A neutral Vac_O center in NbCrBa2O6 (Fm-3m) (40-atom cell) was studied in GGA-PBEsol (remark: not the ground state), where its net spin magnetisation per cell equals 12 μB and its largest local spin magnetic moment μ_spin equals 2.594 μB.
W substituting for V in LaVO4 (P21/c) (1 in 4) was studied in AM05+U, where its net spin magnetisation per cell equals 1.001 μB and its largest local spin magnetic moment μ_spin equals 0.933 μB.